Compound; Space group; Theory; Result
BaPd2S3; P41212; HSE06; "calculated least direct gap 2.12 eV; calculated band gap with spin-orbit coupling 1.79 eV"
CsInCl4; I41/a; r²SCAN+rVV10; calculated least direct gap 4.40 eV
CsHgF5; Imma; HSE06; calculated least direct gap 0.85 eV
RbMgAuTe2; Cmme; HSE06; "calculated least direct gap 2.95 eV; calculated band gap with spin-orbit coupling 2.58 eV; calculated least direct gap with spin-orbit coupling 2.81 eV"
Ba2Pd(AsO4)2; C2/m; HSE06; "calculated least direct gap 3.67 eV; calculated band gap with spin-orbit coupling 3.65 eV"
Li2Fe(AsO4)(CO3); P21/m; HSE06; calculated least direct gap 3.71 eV
Ba2ZnSbO6; R-3m; HSE06; "calculated least direct gap 0.99 eV; calculated band gap with spin-orbit coupling 0.93 eV"
CsPdH; Cmcm; HSE06; "calculated least direct gap 2.21 eV; calculated band gap with spin-orbit coupling 2.14 eV"
C13H7F6N5; C2/c; HSE06; "calculated least direct gap 4.12 eV; calculated band gap with spin-orbit coupling 4.12 eV"
Rb2Tl3PuO6; C2/m; r²SCAN+U; "calculated least direct gap 1.56 eV; calculated band gap with spin-orbit coupling 1.37 eV"
Ca2BiFeO6; C2/m; HSE06; "calculated least direct gap 2.34 eV; calculated band gap with spin-orbit coupling 2.14 eV"
KLi2Pu2O7; C2/m; HSE06; calculated least direct gap 2.27 eV
Cs2CeI4Cl2; C2/m; HSE06; "calculated least direct gap 1.98 eV; calculated band gap with spin-orbit coupling 1.65 eV; calculated least direct gap with spin-orbit coupling 1.76 eV"
Ba4GeAs4; P42/nmc; HSE06; "calculated least direct gap 0.82 eV; calculated band gap with spin-orbit coupling 0.74 eV"
Li7USe6; R3; HSE06; calculated least direct gap 2.35 eV
Cs2GeI2Cl4; I4/mmm; HSE06; "calculated least direct gap 1.62 eV; calculated band gap with spin-orbit coupling 1.37 eV; calculated least direct gap with spin-orbit coupling 1.37 eV"